We ran PBEsol on rhombohedral TiV2C2 (R-3m) and found that its density of states within about 0.2 eV of the Fermi level is 0.352 states/eV per atom, its shear modulus (Hill average) is 140.5 GPa, its Young's modulus (Hill average) is 352.3 GPa, its elastic constant C11 is 459.5 GPa, its elastic constant C12 is 118.8 GPa and its elastic constant C13 is 131.0 GPa.
When rhombohedral Pt2Al3 (R-3m) is calculated with PBEsol (remark: doubtful), the density of states within about 0.2 eV of the Fermi level is 0.325 states/eV per atom.
When tetragonal VZn2Ga (P4/mmm) is calculated with BLYP, the density of states within about 0.2 eV of the Fermi level is 0.354 states/eV per atom and the mean Fermi velocity is 4.191 10⁵ m/s.
We ran r2SCAN on hexagonal VCrIr3Ni3 (P-6m2) and found that its density of states within about 0.2 eV of the Fermi level is 0.905 states/eV per atom and its spin polarisation near the Fermi level is 24.91 %.
We ran MS2 on hexagonal SrRuZn (P-6m2) and found that its density of states within about 0.2 eV of the Fermi level is 0.762 states/eV per atom and its mean Fermi velocity is 3.633 10⁵ m/s.
When VSeCl (C2/m) (on the lattice of VSCl) is calculated with TM, the density of states within about 0.2 eV of the Fermi level is 0.435 states/eV per atom, the spin polarisation near the Fermi level is -39.62 % and the largest spin moment on one atom is 0.399 μB.
We ran PBEsol on tetragonal Ca2InGaN2 (P4mm) (at 6 GPa) and found that its density of states within about 0.2 eV of the Fermi level is 0.136 states/eV per atom.
When AlGe (Cm) is calculated with optPBE-vdW, the density of states within about 0.2 eV of the Fermi level is 0.213 states/eV per atom and the mean Fermi velocity is 10.06 10⁵ m/s.
When 2H-VS2 is calculated with SCAN, the density of states within about 0.2 eV of the Fermi level is 0.147 states/eV per atom, the spin polarisation near the Fermi level is -59.86 % and the largest spin moment on one atom is 1.019 μB.
We ran r2SCAN+SOC on trigonal SnSiGe2 (P3m1) (at 1.5 GPa) and found that its density of states within about 0.2 eV of the Fermi level is 0.051 states/eV per atom.
We ran optB88-vdW on tetragonal RuRh4Ti5 (P4/mmm) and found that its density of states within about 0.2 eV of the Fermi level is 1.270 states/eV per atom.
We ran rMS-RPBEl on Ti3NbMoGe3 (P4mm) and found that its density of states within about 0.2 eV of the Fermi level is 0.486 states/eV per atom, its spin polarisation near the Fermi level is 2.31 % and its largest spin moment on one atom is 0.683 μB.
When ZrTaV2Ge2 (P4mm) is calculated with SG4, the density of states within about 0.2 eV of the Fermi level is 0.428 states/eV per atom.
We ran LDA (VWN) on cubic RhGe2 (Fm-3m) (on the lattice of RhSn2) and found that its density of states within about 0.2 eV of the Fermi level is 0.536 states/eV per atom and its mean Fermi velocity is 6.291 10⁵ m/s.
When tetragonal Ni2CuGa (P4/mmm) is calculated with HSEsol, the density of states within about 0.2 eV of the Fermi level is 0.205 states/eV per atom.
We ran optB88-vdW on rhombohedral Nb2AlC (R3m) and found that its density of states within about 0.2 eV of the Fermi level is 0.394 states/eV per atom and its mean Fermi velocity is 4.835 10⁵ m/s.
When tetragonal VFePtPd (I-4m2) is calculated with LDA (remark: doubtful), the density of states within about 0.2 eV of the Fermi level is 0.999 states/eV per atom, the mean Fermi velocity is 2.762 10⁵ m/s, the spin polarisation near the Fermi level is -48.85 % and the largest spin moment on one atom is 2.046 μB.
When cubic BaAl (Pm-3m) (on the lattice of BaMg) is calculated with MS-PBEl, the density of states within about 0.2 eV of the Fermi level is 0.863 states/eV per atom and the mean Fermi velocity is 5.127 10⁵ m/s.
We ran TM on ZnSe (Fm-3m) and found that its density of states within about 0.2 eV of the Fermi level is 0.302 states/eV per atom and its mean Fermi velocity is 4.444 10⁵ m/s.
When VTaNb (P3m1) is calculated with TASK, the density of states within about 0.2 eV of the Fermi level is 1.347 states/eV per atom and the mean Fermi velocity is 3.310 10⁵ m/s.
We ran LDA+SOC on orthorhombic Nb3Al5 (Pmmm) and found that its density of states within about 0.2 eV of the Fermi level is 0.562 states/eV per atom.
We ran HSE06 on trigonal MgLaNi2Sb2 (P-3m1) and found that its density of states within about 0.2 eV of the Fermi level is 0.389 states/eV per atom, its shear modulus (Hill average) is 43.55 GPa, its Young's modulus (Hill average) is 113.0 GPa, its elastic constant C11 is 171.8 GPa, its elastic constant C12 is 73.10 GPa and its elastic constant C13 is 56.39 GPa.
We ran PBEsol on tetragonal W2AlSi3 (P4mm) and found that its density of states within about 0.2 eV of the Fermi level is 0.344 states/eV per atom, its Drude plasma energy (mean over directions) is 3.454 eV, its Drude plasma energy (in the basal plane) is 3.971 eV, its Drude plasma energy (along c) is 2.062 eV, its resistivity times mean free path, ρλ (mean over directions) is 18.71 10⁻¹⁶ Ω m² and its resistivity times mean free path, ρλ (in the basal plane) is 14.33 10⁻¹⁶ Ω m².
When trigonal HfMoSi2C4 (P3m1) (+2% biaxial strain in the (0001) plane) is calculated with HSE06 (remark: doubtful: the average over energy may be far from the value at the Fermi level itself, and can even change the other way), the density of states within about 0.2 eV of the Fermi level is 0.253 states/eV per atom.